We ran PBE on monoclinic ordered Mg0.75Zn0.25O [P2/m] and found that its Debye temperature ΘD from the average sound velocity is 742.0 K.